Computed values

We ran SOGGA on a neutral missing Ag atom (site 1 of 7) in Ag₁₄GaSn intermetallic (Amm2) (32-atom supercell) and found that its density of states N(E) averaged over approximately EF ± 0.4 eV is 0.305 states/eV per atom. When fluorite-type nickel disilicide is calculated with DFT-r2SCAN, the density of states N(E) averaged over approximately EF ± 0.4 eV is 0.277 states/eV per atom. When an Au-for-Cu substitution (next to 8 Al and 4 Pt) in Pt₃Cu₂Al₃ intermetallic (P4mm) (1-in-8 replacement) is calculated with DFT-PBEsol, the density of states N(E) averaged over approximately EF ± 0.4 eV is 0.374 states/eV per atom. When a (110)-oriented antifluorite magnesium methanide surface (film 7.7 angstroms in thickness) is calculated with PBEsol+D3(BJ), the ionisation energy is 3.95 eV. When an ultrathin sheet of CdAg₂P₂S₆ is calculated with DFT-PBEsol, the electron affinity χ is 4.03 eV. When D1a Ni₄W is calculated with DFT-PBEsol, the density of states N(E) averaged over approximately EF ± 0.4 eV is 1.006 states/eV per atom. We ran DFT (LDA) on a (112̄0) slab of Fe₃Ga₂ intermetallic (R3̄m) (film 8.1 angstroms in thickness) (remark: doubtful: it includes the strain energy of another functional's geometry) and found that its surface energy σ is 2.27 J/m². When a P-for-As substitution (site 1 of 2) in In₄NAs₃ (Amm2) (1-in-12 replacement) is calculated with WC, the density of states N(E) averaged over approximately EF ± 0.4 eV is 0.177 states/eV per atom. We ran DFT-PBEsol on LaPtRhGe2 (P4/nmm) and found that its bulk elastic modulus is 144 GPa. When a (101) slab of FeAu₄ intermetallic (I4/mmm) (film 8.4 angstroms in thickness) is calculated with DFT-PBEsol, the magnetic moment is 0.63 μB/atom. We ran DFT-r2SCAN on a neutral missing Al atom (next to 6 Al, 2 Co, 4 Ni and 2 Ru) in Ru₃CoNi₂Al₆ intermetallic (Amm2) (24-atom supercell) and found that its average outward displacement of the defect's nearest neighbors is -0.024 Å and its maximum displacement of a host atom from its unrelaxed position is 0.083 Å. We ran PBEsol+DMFT on a F-for-Cl substitution (3-fold site) in Na₂Mn₃Cl₈ (sodium manganese chloride) (R3̄m) (1-in-16 replacement) and found that its largest screened d-shell local moment in the paramagnetic phase is 4.877 μ_B and its largest instantaneous d-electron local moment is 4.889 μ_B. We ran HISS on a (112̄0) slab of LiAgC₂ (lithium silver carbide) (P6̄m2) (film 9.4 angstroms in thickness) and found that its electron affinity χ is 4.05 eV. When Sc₂Ni₆Si (scandium nickel silicide) (C2/m) is calculated with BEEF-vdW, the calculated bandgap is 0.00 eV. When a neutral missing S atom (site 4 of 5) in a sheet of Mo₃S₅Te (27-atom supercell) is calculated with DFT-r2SCAN (remark: doubtful), the ionisation energy is 5.40 eV. When a neutral Pt vacancy in Pt2CuZn (P4/mmm) (32-atom cell, from the pure elements) is calculated with vdW-DF-cx (remark: doubtful: it includes the strain energy of another functional's geometry), the formation energy is 2.07 eV. When a Hf-for-Ti substitution in Ti₂Pt₃Ni₃ intermetallic (Pmmm) (1-in-8 replacement) is calculated with DFT-r2SCAN, the substitution energy E_sub is -0.34 eV. When a Si-for-Ge substitution in CoAlGe (cobalt aluminum germanide) (P4/nmm) (1-in-8 replacement) is calculated with DFT-PBEsol, the density of states N(E) averaged over approximately EF ± 0.4 eV is 0.473 states/eV per atom, the electron spin polarization in an energy window around EF is 12.22 %, the total magnetic moment per cell is 3.164 μ_B and the highest spin magnetic moment among all atomic sites is 0.430 μ_B. When a Pb-for-Sb substitution (site 2 of 2) in a sheet of InSbSe (1-in-12 replacement) is calculated with DFT (LDA) (remark: doubtful: it includes the strain energy of another functional's geometry), the substitution energy E_sub is 0.99 eV. When In₂Hg₄AuLiS₈ (Pm) is calculated with DFT-PBEsol, the polycrystalline transverse sound velocity is 1.503 km/s and the Debye temperature derived from elastic moduli is 174.0 K. When a (110) slab of Mo₄Cr intermetallic (I4/m) (film 9.7 angstroms in thickness) is calculated with DFT-HSE06, the density of states N(E) averaged over approximately EF ± 0.2 eV is 0.674 states/eV per atom. In the lab, Sn (I41/amd) shows a mean surface energy of 0.685 J/m² (at the melting point). When a (110) slab of Sn (elemental tin) (Pa3̄) (film 8.5 angstroms in thickness) is calculated with DFT-r2SCAN (remark: doubtful: the cells may differ in a second way, such as a distortion that only some of them made, so their differences needn't come from the stated change), the surface energy σ is 0.38 J/m². We ran PET-OMAD-S (machine-learned potential) on ordered Rb₀.₅K₂.₅P (P3m1) and found that its mean atomic volume is 34.9 Å^3/atom. We ran HSEsol on a Sn-for-Ge substitution in Zr₄NiGe (zirconium nickel germanide) (I422) (1-in-4 replacement) and found that its density of states N(E) averaged over approximately EF ± 0.4 eV is 0.878 states/eV per atom.